Calculated properties

## α-cristobalite SiO2(101) slab with single (Q3) silanols at a coverage of 4.9 nm⁻², C atom (in C3H9O3Si; bonded to 2 H, O and Si) of the adsorbed product of the step O-SiMe3* + O3 → O-SiMe2(CH2-OOOH)* (earlier: SiMe3(NMe2) binds at O-H and loses NMe2 as HNMe2), coverage 0.61 per nm²
PBEsol ΔSCF on r2SCAN+rVV10 geometries results
remark: its lab check passed, but had no case like this; the product may have lower forms
core-level C 1s binding energy (from the vacuum level of the adsorbate-free surface, calibrated to one measured line): 291.36 eV